Crystal & Space group & Case & Functional & Remark & Result \\
\hline
CdSiS3 & - & two-dimensional structure & rev-vdW-DF2 & - & density of states at the Fermi level 0.328 states/eV per atom \\
hafnium zirconate & P-4m2, #115 & - & HSE06@PBE & - & computed band gap 6.26 eV \\
EuNi2Ga & Pnma, #62 & - & PBE+U & - & formation energy -0.28 eV/atom \\
CuInSe2 & - & sheet, on the lattice of CuInTe2 & PBE & - & ionization energy 5.27 eV \\
Cu5FBr4 & I4/mmm & - & r2SCAN & - & volume 18.9 Å³/atom \\
sodium hexafluorobismuthate & R-3, #148 & - & PBEsol & without LO-TO splitting & highest zone-center phonon frequency 543 cm-1 \\
Si8C7Ge & Pm & +0.75% uniaxial strain along [001] & PBE & - & volume 11.6 Å³/atom \\
HgMg2SeTe2 & P3m1 & +2.4% biaxial strain in the (0001) plane & PBEsol & - & lattice constant a 4.581 Å; lattice constant c 10.61 Å; density 5.023 g/cm³; mean distance to the nearest neighbour 2.710 Å; shortest distance from Hg to its first shell of neighbours 2.810 Å; longest distance from Hg to its first shell of neighbours 2.827 Å \\